HSE gives tetragonal intermetallic Rh<sub>3</sub>CuAl<sub>4</sub> (space group #123) a bulk modulus of 187 GPa.
r²SCAN predicts that orthorhombic intermetallic Fe<sub>7</sub>Pt (space group #47) has a bulk modulus of 191 GPa.
SevenNet-l3i5 (machine-learned potential) predicts that NbCo6Al5 (space group Cmmm) has a bulk modulus of 175 GPa.
Stillinger-Weber (force field) gives trigonal Hg6 S1 Se1 Te4 (space group P3m1) a bulk modulus of 47 GPa.